Calculated properties

1. Mo13N24 in #187: DFT (r2SCAN) net spin moment 0.00 Bohr magnetons per atom
2. ordered Ge0.875Si0.125O2 in #47: DFT (r2SCAN) net spin moment 0.00 Bohr magnetons per atom
3. Zn2AuNi12V in #139: DFT (r2SCAN) net spin moment 0.26 Bohr magnetons per atom
4. Zr2KN3 in #164: DFT (r2SCAN) net spin moment 0.00 Bohr magnetons per atom
5. In2Tl2PtPd3CaBa in #6: DFT (PBEsol) net spin moment 0.00 Bohr magnetons per atom
6. SnInPd in #64: DFT (r2SCAN) net spin moment 0.00 Bohr magnetons per atom
7. ordered Ta0.5Nb0.5Ru3 in #225: revTPSS net spin moment 0.00 Bohr magnetons per atom
8. ZrAcO2N in #62: DFT (PBEsol) net spin moment 0.00 Bohr magnetons per atom
9. LiKO in #129: DFT (r2SCAN) net spin moment 0.00 Bohr magnetons per atom
10. Mg7Ge9O24 in #146: DFT (r2SCAN) net spin moment 0.00 Bohr magnetons per atom
11. manganese metavanadate in #15: r²SCAN+U net spin moment 0.56 Bohr magnetons per atom
12. Ni2CaAs2 in #139: DFT (r2SCAN) net spin moment 0.00 Bohr magnetons per atom
13. Sn3CuNi4Na2 in #139: r²SCAN+rVV10 net spin moment 0.00 Bohr magnetons per atom
14. Fe2Ge in #164: DFT (r2SCAN) net spin moment 1.72 Bohr magnetons per atom
15. Sr7LuMn8Se8O48 in P1: r²SCAN+U (remark: the magnetic order is undecided) net spin moment 0.01 Bohr magnetons per atom
16. Ga5ZnHf in #123: DFT (r2SCAN) net spin moment 0.00 Bohr magnetons per atom
17. TcIn14Al16SnSb32 in P-42m: r²SCAN+rVV10 (remark: the magnetic order is undecided) net spin moment 0.01 Bohr magnetons per atom
18. Th2CsAs3 in #164: r²SCAN+rVV10 net spin moment 0.00 Bohr magnetons per atom
19. SnPt35S36 in #25: r²SCANh net spin moment 0.00 Bohr magnetons per atom
20. Al3Nb12C8 in #193: DFT (r2SCAN) net spin moment 0.00 Bohr magnetons per atom
21. Nb8Na7O24 in #146: DFT (r2SCAN) (remark: the magnetic order is undecided) net spin moment 0.03 Bohr magnetons per atom
22. AgAl5S8 in Pmma: r²SCAN+rVV10 net spin moment 0.00 Bohr magnetons per atom
23. GaY4Te3 in #194: DFT (r2SCAN) net spin moment 0.00 Bohr magnetons per atom
24. SnMnO4 in #14: r²SCAN+rVV10 net spin moment 0.00 Bohr magnetons per atom